Calculated properties

ScInAlN₃ (I4mm), +1% biaxial strain parallel to (001) by DFT-PBEsol → E(ε) − E(0) 2.229 meV/atom, average in-plane stress (σxx + σyy)/2 (tensile > 0) 3.281 GPa